HSEsol predicts that a Mg–Si defect pair (Mg_Al–Si_Al) in theta-aluminum(III) oxide (in its lowest form at each charge) (remark: not checked against measurements) has a V_rel (q = 0) of 2.9 Å3, a formation energy sensitivity to equibiaxial tensile strain in the (001) plane for the defect with charge 0, ∂E_form/∂ε of -86 meV/% and a slope of defect formation energy vs. axial tensile strain, uniaxial stress in the [100] direction, q = 0 of -28 meV/%.